{"formula": "beta-Si3N4 (0001) surface, 6.0 NH2/nm² + 6.0 NH/nm²", "case": "reaction N-H* + AlEt3 → N-AlEt2* + C2H6 (first ligand exchange), slab model with a 1.50 nm² lateral cell", "xc": "r²SCAN+rVV10", "Bader charge on the reacting N atom in the transition state [e]": -1.89, "Bader charge on the reacting H atom in the transition state [e]": 0.33, "Bader charge on the reacting Al atom in the transition state [e]": 2.41, "Bader charge on the reacting C atom in the transition state [e]": -0.52}